{"compound": "BaIn2", "space_group": "Imma, No. 74", "system": "conduction electrons", "method": "HSE06 with spin–orbit coupling", "600 K Seebeck coefficient when doped to 1e+18 carriers per cubic centimeter [μV/K]": 2, "600 K Seebeck coefficient when doped to 1e+19 carriers per cubic centimeter [μV/K]": 2, "600 K Seebeck coefficient when doped to 1e+20 carriers per cubic centimeter [μV/K]": 1, "600 K Seebeck coefficient when doped to 1e+21 carriers per cubic centimeter [μV/K]": -9}